Calculated properties

Calculations on a (100)-oriented surface of Ca6AuAg (space group No. 139) (10.4-Å-thick slab) with DFT-r2SCAN yield a specific surface energy of 0.55 J/m². With DFT-PBEsol, we obtain for a (110)-oriented surface of Pd3Zn2O8 (space group No. 12) (10.0-Å-thick slab) a specific surface energy of 1.31 J/m². With DFT-r2SCAN, we obtain for a (001)-oriented surface of FePd3Cu (space group No. 63) (7.7-Å-thick slab) a specific surface energy of 1.83 J/m². With AM05, we obtain for a (001)-oriented surface of Ag4Zn (space group No. 12) (9.0-Å-thick slab) a specific surface energy of 1.36 J/m². Calculations on a (110)-oriented surface of FeCo3Ga2 (space group No. 123) (6.0-Å-thick slab) with HSE12s (remark: doubtful: it includes the strain energy of another functional's geometry) yield a specific surface energy of 1.02 J/m². With DFT-r2SCAN, we obtain for the (101) surface of Sc5Ru4Pt (space group P4/mmm) (6.2 Å film) a specific surface energy of 2.27 J/m². Calculations on a (100)-oriented surface of KNaSmTaO5 (space group No. 129) (8.5-Å-thick slab) with PET-OMat-S+D3(BJ) (machine-learned potential) yield a specific surface energy of 1.03 J/m². Calculations on a (10-10)-oriented surface of Ti5In (space group No. 189) (17.5-Å-thick slab) with DFT-PBEsol yield a specific surface energy of 2.27 J/m². With DFT-PBEsol, we obtain for a (110)-oriented surface of Sc4RhPd3 (space group No. 123) (6.8-Å-thick slab) a specific surface energy of 1.42 J/m². Calculations on a (001)-oriented surface of Zr2MoSi6 (space group No. 21) (20.0-Å-thick slab) with HISS+SOC (remark: doubtful: it includes the strain energy of another functional's geometry) yield a specific surface energy of 1.91 J/m². With PET-OMat-S (machine-learned potential), we obtain for a (010)-oriented surface of pyrite-type palladium diselenide (15.0-Å-thick slab) a specific surface energy of 0.20 J/m². With DFT-PBEsol, we obtain for a (001)-oriented surface of MgB4 (magnesium tetraboride) (space group No. 62) (7.4-Å-thick slab) a specific surface energy of 2.42 J/m². Calculations on a (10-10)-oriented surface of Ba2MgF6 (space group No. 164) (19.9-Å-thick slab) with r²SCAN+SOC (remark: doubtful: it includes the strain energy of another functional's geometry) yield a specific surface energy of 0.71 J/m². With DFT-r2SCAN, we obtain for the (10-10) surface of Zr3Ti3GeSi2 (space group P-62m) (12.2 Å film) a specific surface energy of 2.45 J/m². With r²SCAN+SOC, we obtain for a (101)-oriented surface of Mg4HfAg5 (space group No. 123) (12.5-Å-thick slab) (remark: doubtful: it includes the strain energy of another functional's geometry) a specific surface energy of 1.23 J/m². Calculations on a (001)-oriented surface of Ag4SiO4 (silver orthosilicate) (space group No. 86) (4.6-Å-thick slab) with DFT-r2SCAN yield a specific surface energy of 0.69 J/m².